- Ba3Ga2Sn4 intermetallic in C2/m, #12: r2SCAN plasma frequency 1.31 eV, r.m.s. Fermi speed 4.14 ×10⁵ m/s, figure of merit ρ_0λ 123 ×10⁻¹⁶ Ω m², lowest Drude plasma frequency 1.16 eV, highest plasma frequency ω_p in any direction 1.39 eV, ρλ product along the best axis 108 ×10⁻¹⁶ Ω m²
- calcium platinum copper arsenide (Ca2Pt4CuAs3) in P-4m2, #115: r2SCAN plasma frequency 4.21 eV, r.m.s. Fermi speed 5.48 ×10⁵ m/s, figure of merit ρ_0λ 15.5 ×10⁻¹⁶ Ω m², lowest Drude plasma frequency 3.41 eV, highest plasma frequency ω_p in any direction 4.57 eV, ρλ product along the best axis 13.1 ×10⁻¹⁶ Ω m²
- barium lanthanum selenide (Ba2La3Se6) in C2/m, #12: r²SCAN+rVV10 plasma frequency 2.22 eV, r.m.s. Fermi speed 4.51 ×10⁵ m/s, figure of merit ρ_0λ 45.8 ×10⁻¹⁶ Ω m², lowest Drude plasma frequency 2.09 eV, highest plasma frequency ω_p in any direction 2.40 eV, ρλ product along the best axis 40.1 ×10⁻¹⁶ Ω m²
- bismuth titanium selenide (BiTi2Se6) in C2/m, #12: r²SCAN+rVV10 plasma frequency 2.07 eV, r.m.s. Fermi speed 3.47 ×10⁵ m/s, figure of merit ρ_0λ 42.8 ×10⁻¹⁶ Ω m², lowest Drude plasma frequency 1.13 eV, highest plasma frequency ω_p in any direction 3.06 eV, ρλ product along the best axis 21.4 ×10⁻¹⁶ Ω m²
- La2Zn2Al in C2/m: r2SCAN plasma frequency 2.20 eV, r.m.s. Fermi speed 2.84 ×10⁵ m/s, figure of merit ρ_0λ 31.0 ×10⁻¹⁶ Ω m², lowest Drude plasma frequency 2.09 eV, highest plasma frequency ω_p in any direction 2.34 eV, ρλ product along the best axis 28.2 ×10⁻¹⁶ Ω m²
- ZrFe2SiC in Cmcm: r2SCAN plasma frequency 2.12 eV, r.m.s. Fermi speed 2.52 ×10⁵ m/s, figure of merit ρ_0λ 29.1 ×10⁻¹⁶ Ω m², lowest Drude plasma frequency 2.00 eV, highest plasma frequency ω_p in any direction 2.18 eV, ρλ product along the best axis 27.1 ×10⁻¹⁶ Ω m²
- HfVCAs in P6_3mc, #186: r2SCAN plasma frequency 2.40 eV, r.m.s. Fermi speed 4.16 ×10⁵ m/s, figure of merit ρ_0λ 38.2 ×10⁻¹⁶ Ω m², lowest Drude plasma frequency 2.39 eV, highest plasma frequency ω_p in any direction 2.41 eV, ρλ product along the best axis 36.9 ×10⁻¹⁶ Ω m²
- TaNi5Cu2 intermetallic in I4/mmm, #139: r2SCAN plasma frequency 2.99 eV, r.m.s. Fermi speed 2.93 ×10⁵ m/s, figure of merit ρ_0λ 18.5 ×10⁻¹⁶ Ω m², lowest Drude plasma frequency 2.76 eV, highest plasma frequency ω_p in any direction 3.42 eV, ρλ product along the best axis 16.7 ×10⁻¹⁶ Ω m²
- Sr3Au2Zn3 intermetallic in Cmcm, #63: r2SCAN plasma frequency 3.19 eV, r.m.s. Fermi speed 4.04 ×10⁵ m/s, figure of merit ρ_0λ 22.0 ×10⁻¹⁶ Ω m², lowest Drude plasma frequency 2.21 eV, highest plasma frequency ω_p in any direction 3.92 eV, ρλ product along the best axis 14.8 ×10⁻¹⁶ Ω m²
- Y4CI5 in C2/m: r²SCAN+rVV10 plasma frequency 1.63 eV, r.m.s. Fermi speed 2.58 ×10⁵ m/s, figure of merit ρ_0λ 56.3 ×10⁻¹⁶ Ω m², lowest Drude plasma frequency 0.43 eV, highest plasma frequency ω_p in any direction 2.56 eV, ρλ product along the best axis 26.5 ×10⁻¹⁶ Ω m²
- Ca8ZnSn2 intermetallic in C2/m, #12: r2SCAN plasma frequency 1.89 eV, r.m.s. Fermi speed 3.26 ×10⁵ m/s, figure of merit ρ_0λ 49.6 ×10⁻¹⁶ Ω m², lowest Drude plasma frequency 1.53 eV, highest plasma frequency ω_p in any direction 2.35 eV, ρλ product along the best axis 35.0 ×10⁻¹⁶ Ω m²
- Ti2AgN in Pmmn: r2SCAN plasma frequency 2.45 eV, r.m.s. Fermi speed 3.17 ×10⁵ m/s, figure of merit ρ_0λ 27.3 ×10⁻¹⁶ Ω m², lowest Drude plasma frequency 1.91 eV, highest plasma frequency ω_p in any direction 2.88 eV, ρλ product along the best axis 20.0 ×10⁻¹⁶ Ω m²
- BaAg3Ga2 in C2/m: r2SCAN plasma frequency 3.71 eV, r.m.s. Fermi speed 4.90 ×10⁵ m/s, figure of merit ρ_0λ 19.1 ×10⁻¹⁶ Ω m², lowest Drude plasma frequency 2.87 eV, highest plasma frequency ω_p in any direction 4.52 eV, ρλ product along the best axis 13.5 ×10⁻¹⁶ Ω m²
- Ca4Ni2CuC5 in C2/m: r2SCAN plasma frequency 2.33 eV, r.m.s. Fermi speed 4.32 ×10⁵ m/s, figure of merit ρ_0λ 41.3 ×10⁻¹⁶ Ω m², lowest Drude plasma frequency 1.63 eV, highest plasma frequency ω_p in any direction 2.99 eV, ρλ product along the best axis 27.7 ×10⁻¹⁶ Ω m²
- MnCuAuZn in F-43m: r2SCAN plasma frequency 7.53 eV, r.m.s. Fermi speed 9.43 ×10⁵ m/s, figure of merit ρ_0λ 8.99 ×10⁻¹⁶ Ω m², transport spin polarisation 46 %
- Ag6Au5In intermetallic in Immm, #71: r2SCAN plasma frequency 7.70 eV, r.m.s. Fermi speed 12.4 ×10⁵ m/s, figure of merit ρ_0λ 10.5 ×10⁻¹⁶ Ω m², lowest Drude plasma frequency 6.96 eV, highest plasma frequency ω_p in any direction 8.09 eV, ρλ product along the best axis 9.71 ×10⁻¹⁶ Ω m²
- YbPtSi in Pnma: r2SCAN plasma frequency 3.01 eV, r.m.s. Fermi speed 2.63 ×10⁵ m/s, figure of merit ρ_0λ 15.8 ×10⁻¹⁶ Ω m², lowest Drude plasma frequency 2.14 eV, highest plasma frequency ω_p in any direction 3.77 eV, ρλ product along the best axis 10.2 ×10⁻¹⁶ Ω m²
- lanthanum aluminum germanide (La3Al9Ge2) in Immm, #71: r2SCAN plasma frequency 4.26 eV, r.m.s. Fermi speed 6.23 ×10⁵ m/s, figure of merit ρ_0λ 18.3 ×10⁻¹⁶ Ω m², lowest Drude plasma frequency 3.51 eV, highest plasma frequency ω_p in any direction 4.67 eV, ρλ product along the best axis 16.2 ×10⁻¹⁶ Ω m²
- cesium silver rhenium bromide (CsAg2ReBr8) in P-1, #2: r²SCAN+rVV10 plasma frequency 1.14 eV, r.m.s. Fermi speed 2.03 ×10⁵ m/s, figure of merit ρ_0λ 86.7 ×10⁻¹⁶ Ω m², lowest Drude plasma frequency 0.43 eV, highest plasma frequency ω_p in any direction 1.86 eV, ρλ product along the best axis 36.8 ×10⁻¹⁶ Ω m²
- Hf2Fe3Ir intermetallic in R-3m, #166: r2SCAN plasma frequency 3.67 eV, r.m.s. Fermi speed 3.80 ×10⁵ m/s, figure of merit ρ_0λ 14.6 ×10⁻¹⁶ Ω m², lowest Drude plasma frequency 3.65 eV, highest plasma frequency ω_p in any direction 3.68 eV, ρλ product along the best axis 14.1 ×10⁻¹⁶ Ω m²
- BaAu4Bi2 in I4/mmm: r²SCAN+rVV10 plasma frequency 5.44 eV, r.m.s. Fermi speed 8.69 ×10⁵ m/s, figure of merit ρ_0λ 15.3 ×10⁻¹⁶ Ω m², lowest Drude plasma frequency 5.33 eV, highest plasma frequency ω_p in any direction 5.49 eV, ρλ product along the best axis 15.2 ×10⁻¹⁶ Ω m²
- Ni9IrGa2 intermetallic in P4/mmm, #123: r2SCAN plasma frequency 4.15 eV, r.m.s. Fermi speed 2.80 ×10⁵ m/s, figure of merit ρ_0λ 10.7 ×10⁻¹⁶ Ω m², lowest Drude plasma frequency 3.97 eV, highest plasma frequency ω_p in any direction 4.24 eV, ρλ product along the best axis 9.85 ×10⁻¹⁶ Ω m²
- Hf4ZnInC2 in P-6m2: r2SCAN plasma frequency 4.20 eV, r.m.s. Fermi speed 5.44 ×10⁵ m/s, figure of merit ρ_0λ 16.3 ×10⁻¹⁶ Ω m², lowest Drude plasma frequency 1.60 eV, highest plasma frequency ω_p in any direction 5.02 eV, ρλ product along the best axis 11.6 ×10⁻¹⁶ Ω m²
- Na2BaCd2Sn2 intermetallic in R-3m, #166: r2SCAN plasma frequency 1.64 eV, r.m.s. Fermi speed 5.13 ×10⁵ m/s, figure of merit ρ_0λ 101 ×10⁻¹⁶ Ω m², lowest Drude plasma frequency 1.26 eV, highest plasma frequency ω_p in any direction 1.80 eV, ρλ product along the best axis 88.1 ×10⁻¹⁶ Ω m²